[hybrid DFT (HSE06)] LaNiPt3Ga6 (space group P-6m2): heat of formation = -0.83 eV per atom
[r²SCAN+D3(BJ)-ATM] orthorhombic SrSnO3 (space group Pnma), Ag substituting for Sr, 1 in 8: net magnetic moment of the simulation cell (spin only) = 1 μB, largest on-site spin moment = 0.373 μB
[hybrid DFT (HSE06)] SrIn5 (space group P6/mmm), (10-10) surface, 9.0 Å film (remark: doubtful: it includes the strain energy of another functional's geometry): γ_surf = 0.56 J/m^2
[hybrid DFT (HSE06)] (010)-oriented ordered Ga0.5Al0.5BP2 surface (space group Cm), 5.2 Å thick (remark: doubtful: it includes the strain energy of another functional's geometry): γ_surf = 1.11 J/m^2
[WC] Ta6Mo5Co (space group Immm): density of states within about 0.4 eV of the Fermi energy = 0.645 states/eV per atom
[DFT-PBEsol] MgPb2Sn2S5 (space group R3m), As substituting for S (site 3 of 5), 1 in 15: substitutional energy = 1.61 eV
[DFT (r2SCAN)] In3Ga3P2Sb4 (space group Cm), substitutional aluminum impurity at the indium site (AlIn) (site 3 of 3), 1 out of 9: lattice parameter along the a axis = 14.40 Å, unit-cell edge length b = 4.311 Å, c-axis lattice parameter = 12.23 Å, mean dopant-site bond length (CN = 4) = 2.566 Å, volumetric strain based on volume per atom = -1.177 %
[DFT-PBEsol] BaSrPdGa (space group R3m), (11-20) surface, 4.4 Å film: work function φ = 2.73 eV
[vdW-DF-C09] (110)-oriented Sc5Pt4Ga surface (space group P4/mmm), 4.6 Å thick: density of states within about 0.2 eV of the Fermi energy = 0.804 states/eV per atom
[hybrid DFT (HSE06)] Ga2S2Te (space group I41md): calculated largest spacing between adjacent energy levels near the Fermi level = 3.050 eV, calculated HOMO-LUMO gap = 3.050 eV
[DFT-PBEsol] TaTiCo3Ru3 (space group Pm): density of states within about 0.4 eV of the Fermi energy = 1.225 states/eV per atom, maximum phonon frequency at Γ (simulation cell) = 256.2 cm-1, mixing enthalpy with respect to Pmm2 TaTiCo6 and Pmm2 TaTiRu6 = 9.672 meV per atom
[hybrid DFT (HSE06)] MnFe4PdNi4 (space group P4mm), substitutional molybdenum impurity at the iron site (MoFe) (site 1 of 4), Mo doping level: 25% (remark: doubtful: it relaxed to a cell whose proportions differ from the given one's by over 8%): density of states within about 0.4 eV of the Fermi energy = 0.360 states/eV per atom, spin polarization near E_F = -20.05 %, net magnetic moment of the simulation cell (spin only) = 17.76 μB, largest on-site spin moment = 4.196 μB